First-principles data

amorphous SiO2 with a surface OH density of 4.1 nm⁻², band of the bend of OH bonded to Si (mixed with the motion of the slab's own bonds; Si-O stretch of OH bonded to Si; the 2nd highest in wavenumber of 3 such; one mode per cell) at the reacting site before the step O-H* + SiMe3(NMe2) → O-SiMe2(NMe2)* + CH4, supercell cross-section 1.5 nm²
functional: r²SCAN+rVV10
remark: one small patch, and a learned potential made the glass; less sure, as it couples to atoms that were held
fraction of the band's vibrational character from the assigned motion: 59 %